Calculated properties

Sc2SeS (space group R3m) | Boltzmann transport with scattering in proportion to the density of states (r2SCAN's bands fitted to HSE06's, with spin-orbit coupling) | Seebeck coefficient α (no doping, 300 K, 1/τ ∝ DOS): -7 uV/K | S (n-type, 10²⁰ cm⁻³, 300 K, τ ∝ 1/DOS): -4 uV/K | thermopower at p = 10²⁰ cm⁻³ and T = 300 K with a scattering rate proportional to the density of states: -10 uV/K
Sn3Ge (space group P-4m2) | Boltzmann transport with scattering in proportion to the density of states (r2SCAN's bands fitted to HSE06's, with spin-orbit coupling) | Seebeck coefficient α (no doping, 300 K, 1/τ ∝ DOS): -24 uV/K | S (n-type, 10²⁰ cm⁻³, 300 K, τ ∝ 1/DOS): -19 uV/K | thermopower at p = 10²⁰ cm⁻³ and T = 300 K with a scattering rate proportional to the density of states: 5 uV/K
Al2Si5As2 (space group P3m1) | Boltzmann transport with scattering in proportion to the density of states (r2SCAN's bands fitted to HSE06's, with spin-orbit coupling) | Seebeck coefficient α (no doping, 300 K, 1/τ ∝ DOS): -203 uV/K | S (n-type, 10²⁰ cm⁻³, 300 K, τ ∝ 1/DOS): -138 uV/K | thermopower at p = 10²⁰ cm⁻³ and T = 300 K with a scattering rate proportional to the density of states: 74 uV/K
Y2BiO2 (space group Cmce), temperature: 300, bands: hse06 | Boltzmann transport with scattering in proportion to the density of states (r2SCAN's bands fitted to HSE06's, with spin-orbit coupling) | Seebeck coefficient α (no doping, 300 K, 1/τ ∝ DOS): 19 uV/K
La5Ge3N (space group P63/mcm), temperature: 300, bands: hse06 | Boltzmann transport with scattering in proportion to the density of states (r2SCAN's bands fitted to HSE06's, with spin-orbit coupling) | Seebeck coefficient α (no doping, 300 K, 1/τ ∝ DOS): 27 uV/K